DFT results

| Crystal | Space group | Functional | Result |
|---|---|---|---|
| HfNbMoAl | #216 | DFT (r2SCAN) | mean Bader basin volume (Hf) 14.9 Å³; mean Bader basin volume (Nb) 17.5 Å³; mean Bader basin volume (Mo) 21.7 Å³; mean Bader basin volume (Al) 16.2 Å³ |
| RbI4Br | P-1 | r2SCAN+rVV10 | mean Bader basin volume (Rb) 30.0 Å³; mean Bader basin volume (I) 48.2 Å³; mean Bader basin volume (Br) 34.9 Å³ |
| AgMgPO4 | #2 | DFT (r2SCAN) | mean Bader basin volume (Ag) 18.1 Å³; mean Bader basin volume (Mg) 4.8 Å³; mean Bader basin volume (P) 2.7 Å³; mean Bader basin volume (O) 13.9 Å³ |
| Y3Ni2Sn4 | #12 | DFT (r2SCAN) | mean Bader basin volume (Y) 17.1 Å³; mean Bader basin volume (Ni) 19.6 Å³; mean Bader basin volume (Sn) 30.0 Å³ |
| NaCl-type MnN | - | DFT (r2SCAN) | mean Bader basin volume (Mn) 7.8 Å³; mean Bader basin volume (N) 10.6 Å³ |
| SrAg3F6 | #65 | DFT (r2SCAN) | mean Bader basin volume (Ag) 21.0 Å³; mean Bader basin volume (Sr) 16.5 Å³; mean Bader basin volume (F) 14.8 Å³ |
| Cd2Mn3O8 | #12 | r2SCAN+U | mean Bader basin volume (Cd) 14.9 Å³; mean Bader basin volume (Mn) 6.7 Å³; mean Bader basin volume (O) 12.1 Å³ |
| Mg3NbRh4 | Pmmm | DFT (r2SCAN) | mean Bader basin volume (Mg) 5.2 Å³; mean Bader basin volume (Nb) 12.8 Å³; mean Bader basin volume (Rh) 23.2 Å³ |
| La2Mg15In2 | #166 | DFT (r2SCAN) | mean Bader basin volume (La) 30.2 Å³; mean Bader basin volume (Mg) 13.3 Å³; mean Bader basin volume (In) 41.2 Å³ |
| UHCl2 | #194 | r2SCAN+rVV10 | mean Bader basin volume (U) 19.9 Å³; mean Bader basin volume (H) 7.1 Å³; mean Bader basin volume (Cl) 29.2 Å³ |
| HoTc2 | P63/mmc | DFT (r2SCAN) | mean Bader basin volume (Ho) 15.2 Å³; mean Bader basin volume (Tc) 19.5 Å³ |
| Cs3Pm3PaS8 | R-3m | r2SCAN+rVV10 | mean Bader basin volume (Cs) 37.2 Å³; mean Bader basin volume (Pm) 18.7 Å³; mean Bader basin volume (Pa) 20.3 Å³; mean Bader basin volume (S) 34.1 Å³ |
| La3SbN2 | #59 | DFT (r2SCAN) | mean Bader basin volume (La) 22.3 Å³; mean Bader basin volume (Sb) 46.6 Å³; mean Bader basin volume (N) 17.1 Å³ |
| Sr2Ga3Ge4 | #64 | DFT (r2SCAN) | mean Bader basin volume (Sr) 18.6 Å³; mean Bader basin volume (Ga) 18.6 Å³; mean Bader basin volume (Ge) 25.2 Å³ |
| Mg30CoSnO32 | #123 | r2SCAN+U | mean Bader basin volume (Mg) 4.5 Å³; mean Bader basin volume (Co) 8.8 Å³; mean Bader basin volume (Sn) 14.7 Å³; mean Bader basin volume (O) 14.2 Å³ |
| La4CoBiSb | #63 | r2SCAN+rVV10 | mean Bader basin volume (La) 25.5 Å³; mean Bader basin volume (Co) 19.6 Å³; mean Bader basin volume (Bi) 48.7 Å³; mean Bader basin volume (Sb) 48.1 Å³ |
| C12H14N2O3S | #2 | r2SCAN+rVV10 | mean Bader basin volume (C) 9.0 Å³; mean Bader basin volume (H) 5.6 Å³; mean Bader basin volume (O) 16.2 Å³; mean Bader basin volume (N) 12.8 Å³; mean Bader basin volume (S) 31.0 Å³ |
| ScMgPd4In2 | #166 | DFT (r2SCAN) | mean Bader basin volume (Sc) 10.3 Å³; mean Bader basin volume (Mg) 5.7 Å³; mean Bader basin volume (Pd) 21.3 Å³; mean Bader basin volume (In) 17.6 Å³ |
| ScRh8 | #139 | DFT (r2SCAN) | mean Bader basin volume (Sc) 9.1 Å³; mean Bader basin volume (Rh) 14.9 Å³ |
| laurionite-type Pb(OH)Br | - | DFT (r2SCAN) | mean Bader basin volume (Pb) 23.7 Å³; mean Bader basin volume (O) 14.9 Å³; mean Bader basin volume (H) 2.6 Å³; mean Bader basin volume (Br) 35.8 Å³ |
| Pt2CuZn4 | #14 | DFT (r2SCAN) | mean Bader basin volume (Pt) 21.2 Å³; mean Bader basin volume (Cu) 13.8 Å³; mean Bader basin volume (Zn) 12.7 Å³ |
| Hf6NiSb2 | #189 | DFT (r2SCAN) | mean Bader basin volume (Hf) 17.6 Å³; mean Bader basin volume (Ni) 20.2 Å³; mean Bader basin volume (Sb) 29.2 Å³ |
| Ba3Sn2Ge2 | #71 | DFT (r2SCAN) | mean Bader basin volume (Ba) 31.6 Å³; mean Bader basin volume (Sn) 42.9 Å³; mean Bader basin volume (Ge) 30.8 Å³ |
| As3Se2 | #166 | r2SCAN+rVV10 | mean Bader basin volume (As) 20.4 Å³; mean Bader basin volume (Se) 25.6 Å³ |